Calculated properties

crystal; symmetry; system; method; remark; result
ε-FeSi; P213; -; r²SCAN; doubtful; m_h* (harmonic average over directions) 5.710 m_0
Rb2CuAsCl6; P-3m1, No. 164; -; GGA-PBEsol; doubtful; m_h* (harmonic average over directions) 4.245 m_0
ordered W0.5Mo0.5Te1.25S0.25Se0.5; Cm, No. 8; ε_biax = +2.4% in the (100) plane, all other strains zero; r2SCAN+rVV10; -; "m_h* (harmonic average over directions) 1.090 m_0; average in-plane stress (tensile positive) 4.141 GPa"
KTlCl2; P-3m1; -; GGA-PBEsol; -; "m_h* (harmonic average over directions) 1.186 m_0; VRH shear modulus G 8.18 GPa; Young's modulus (Voigt–Reuss–Hill average) 21.68 GPa; elastic stiffness constant C11 26.25 GPa; elastic stiffness constant C12 16.52 GPa"